Computed values

[rVV10] monoclinic ordered LuBr₀.₅Cl₀.₅I₂ (space group Pm): conduction-band effective mass = 0.84 m_e